Q: What does DFT-r2SCAN give for an ordered alloy with Sn on 1 of 16 Mo sites in Mo [Im-3m] (neutral Mo15Sn cell of symmetry Pm-3m, in tension along [100], other stresses relaxed)?
A: The bond length d of the most stretched Mo–Mo pair at a tensile strain of 0% is 3.235 Å, the bond length d of the most stretched Mo–Mo pair at a tensile strain of 1% is 3.271 Å, the bond length d of the most stretched Mo–Mo pair at a tensile strain of 2.5% is 3.326 Å, the bond length d of the most stretched Mo–Mo pair at a tensile strain of 5% is 3.420 Å, the bond length d of the most stretched Mo–Mo pair at a tensile strain of 7.5% is 3.516 Å and the bond length d of the most stretched Mo–Mo pair at a tensile strain of 10% is 3.615 Å.